Calculated properties

r²SCAN+rVV10 predicts that the reaction Si-C + CH3OH → Si-OCH3 + H-C of one molecule with one Si-C bond in amorphous SiBCN (hydrogen content 8 at.%, cell composition Si28B24N54C8H10) (at one 1.81 Å bond picked as typical, with the attacked Si bonded to 2 N and 2 C, and the leaving C to 2 B and 2 Si at angles of 81°, 104° and 132° to the bond) (remark: barely checked against measurements; the glass is a bond-switching model; other bonds change too; this glass's gap and easiest reactions may be those of defects; probably about 0.2 eV too low, to judge by coupled cluster on molecules; the attacked bond doesn't fully break) has a TS energy (relative to the isolated molecule and bare glass) of 2.04 eV and an energy barrier relative to the most stable pre-reaction complex at the bond of 2.89 eV. r²SCAN on r²SCAN+rVV10 geometries gives the reaction Ga-O + H2S → Ga-SH + H-O of one molecule with one Ga-O bond in amorphous Ga2O3 network (mean over 2 typical bonds) (remark: barely checked against measurements; a learned potential made the glass; probably about 0.2 eV too low, to judge by coupled cluster on molecules; the search is unsure in glasses with a metal; many such bonds gave no path; the molecule may have easier ways to react; at some sites the attacked bond doesn't fully break) a TS energy (relative to the isolated molecule and bare glass) of 2.76 eV. rev-vdW-DF2 on r²SCAN+rVV10 geometries gives the reaction S-S + CH3OH → S-OCH3 + H-S of one molecule with one S-S bond in amorphous GeS2 network (lowest found in a search over such bonds) (remark: barely checked against measurements; a learned potential made the glass; probably about 0.2 eV too low, to judge by coupled cluster on molecules; a higher saddle may lie on the way) a TS energy (relative to the isolated molecule and bare glass) of 2.06 eV. RPBE//r²SCAN+rVV10 predicts that the etch step (*Ge)2(*GeH)Ge(OH) + HBr(g) → (*Ge)2GeBr(OH) + *GeH2 (HBr breaking the Ge-Ge dimer bond) on Ge(100)-(2×1) saturated with coadsorbed OH and H (one of each per dimer, OH in a same-side arrangement along the row) (at the Ge that starts bonded to O at 1.80, Ge at 2.44, Ge at 2.45 and Ge at 2.51 Å, whose 2.51 Å bond breaks, 1.28 nm² cell) (remark: r2SCAN+rVV10 missed its lab check on barriers; a higher saddle may lie on the way) has a transition-state energy minus the sum of the isolated reactant energies of 1.17 eV and an energy barrier for the reverse reaction of 1.35 eV. r²SCAN+rVV10 gives the reaction Si-O + H2 → Si-H + H-O of one molecule with one Si-O bond in ordinary-density a-SiO2 constructed with a bond-switching algorithm (at one 1.61 Å bond picked as typical, with the attacked Si bonded to 4 O, and the leaving O to 2 Si at an angle of 146° to the bond) (remark: barely checked against measurements; the glass is a bond-switching model; probably about 0.2 eV too low, to judge by coupled cluster on molecules) a TS energy (relative to the isolated molecule and bare glass) of 2.51 eV and an energy barrier relative to the most stable pre-reaction complex at the bond of 2.43 eV. r²SCAN+rVV10 predicts that the reaction Se-Se + HCl → Se-Cl + H-Se of one molecule with one Se-Se bond in amorphous GeSe2 network (at one 2.44 Å bond picked as typical, with the attacked Se bonded to 1 Ge and 1 Se, and the leaving Se to 1 Ge and 1 Se at an angle of 93° to the bond) (remark: barely checked against measurements; a learned potential made the glass; other bonds change too; probably about 0.2 eV too low, to judge by coupled cluster on molecules; the gap nearly closes, so one determinant may be unreliable) has a TS energy (relative to the isolated molecule and bare glass) of 1.65 eV and an energy barrier relative to the most stable pre-reaction complex at the bond of 2.12 eV. ωB97M-V//r²SCAN+rVV10 predicts that the reaction O-H* + SiMe3(NHSiMe3) → O-SiMe3* + SiMe3(NH2) (first ligand exchange) on hydroxylated monoclinic-phase HfO2 (-111), OH site density 2.3 per nm² terminal plus 2.3 per nm² bridging (1.31 nm² cell) (remark: r2SCAN+rVV10 missed its lab check on barriers; a higher saddle may lie on the way; other bonds change too; the barrier may be largely the molecule's release from another site) has a ΔE‡ measured from the infinitely separated reactants of -0.44 eV, an E_a,rev (from adsorbed products) of 1.93 eV and an overall reaction barrier, maximum energy rise from any state to a subsequent state, including product desorption of 1.38 eV. r²SCAN on r²SCAN+rVV10 geometries gives the reaction Al-O + HCl → Al-Cl + H-O of one molecule with one Al-O bond in amorphous Al2SiO5 network (at one 1.75 Å bond picked as typical, with the attacked Al bonded to 4 O, and the leaving O to 1 Si and 2 Al at angles of 116° and 150° to the bond) (remark: barely checked against measurements; a learned potential made the glass; probably about 0.2 eV too low, to judge by coupled cluster on molecules; the search is unsure in glasses with a metal; the attacked bond doesn't fully break; a higher saddle may lie on the way) a TS energy (relative to the isolated molecule and bare glass) of 4.48 eV and an energy barrier relative to the most stable pre-reaction complex at the bond of 0.55 eV. r²SCAN+rVV10 gives the reaction Si-O + HBr → Si-Br + H-O of one molecule with one Si-O bond in Si30C10O55H30 supercell representing OSG (SiCOH) with 1 terminal methyl per 3 Si (lowest found in a search over such bonds) (remark: barely checked against measurements; the glass is a bond-switching model; probably about 0.2 eV too low, to judge by coupled cluster on molecules; the attacked bond doesn't fully break) a TS energy (relative to the isolated molecule and bare glass) of 0.66 eV. r²SCAN+rVV10 predicts that the reaction As-Se + HCl → As-Cl + H-Se of one molecule with one As-Se bond in amorphous As2Se3 network (mean over 3 typical bonds) (remark: barely checked against measurements; a learned potential made the glass; probably about 0.2 eV too low, to judge by coupled cluster on molecules; many such bonds gave no path; at some sites it includes a lasting rearrangement of the glass; at some sites a higher saddle may lie on the way) has a TS energy (relative to the isolated molecule and bare glass) of 1.01 eV. r²SCAN on r²SCAN+rVV10 geometries gives the reaction Si-H + CH3OH → Si-OCH3 + H2 of one molecule with one Si-H bond in a-SiC:H with 42 at.% H (modeled as Si40C44H60) (at one 1.48 Å bond picked as typical, with the attacked Si bonded to 1 H, 1 C and 2 Si, and the leaving H to 1 Si) (remark: barely checked against measurements; the glass is a bond-switching model; probably about 0.2 eV too low, to judge by coupled cluster on molecules) a TS energy (relative to the isolated molecule and bare glass) of 3.01 eV and an energy barrier relative to the most stable pre-reaction complex at the bond of 2.50 eV. r²SCAN on r²SCAN+rVV10 geometries predicts that the reaction Si-H + NH3 → Si-NH2 + H2 of one molecule with one Si-H bond in Si52N56H16 model of Si-rich a-SiN:H with 13% hydrogen content (lowest found in a search over such bonds) (remark: barely checked against measurements; the glass is a bond-switching model; probably about 0.2 eV too low, to judge by coupled cluster on molecules) has a TS energy (relative to the isolated molecule and bare glass) of 1.00 eV.